compound  space group  theory  result
orthorhombic Ca2Ir2Pt  Immm  r2SCAN  nearest neighbours (Ir–Ir) 2.42 Å; nearest neighbours (Ir–Pt) 2.66 Å; nearest neighbours (Ca–Ir) 3.01 Å
trigonal CeMg2Rh3  P-3m1  r2SCAN  nearest neighbours (Mg–Rh) 2.65 Å; nearest neighbours (Ce–Rh) 2.76 Å
cubic ordered Ba0.5Sr0.5Ag  Fm-3m  r2SCAN  nearest neighbours (Ba–Ag) 3.46 Å; nearest neighbours (Sr–Ag) 3.46 Å
tetragonal ordered CuIn0.5Al1.5  P-4m2  r2SCAN  nearest neighbours (Cu–Al) 2.49 Å; nearest neighbours (Cu–In) 2.60 Å
monoclinic AgBSe2  C2/m  r2SCAN+rVV10  nearest neighbours (B–Se) 1.92 Å; nearest neighbours (Ag–Se) 2.56 Å
orthorhombic Mg5Ir6Si  Immm  r2SCAN  nearest neighbours (Ir–Si) 2.52 Å; nearest neighbours (Mg–Ir) 2.60 Å
monoclinic SrSiP2  C2/c  r2SCAN  nearest neighbours (Si–P) 2.23 Å; nearest neighbours (Sr–P) 3.02 Å
tetragonal MgZrNi2Sb2  I-42d  r2SCAN  nearest neighbours (Zr–Ni) 2.59 Å; nearest neighbours (Ni–Sb) 2.63 Å; nearest neighbours (Mg–Ni) 2.67 Å